compound & method & remark & energy change of the surface reaction, each species adsorbed on its own [eV] \\
\hline
reaction [CH3][N]1[Si]2[N]([CH3])[C]12[CH3]* → cyclo[C(CH3)(NCH3)N(CH3)Si]* on Ru(10-11) & rev-vdW-DF2 & not checked against measurements; a bond is so stretched that an adsorbate may be little more than its pieces; a pose with a barely broken bond is lower & -0.27 \\
reaction Al(N(CH3)2)(CH3)2* → Al(N(CH3)2)(CH3)* + CH3* on Mo(321) & optB88-vdW//rev-vdW-DF2 & this method puts whole depositions too far uphill & -0.55 \\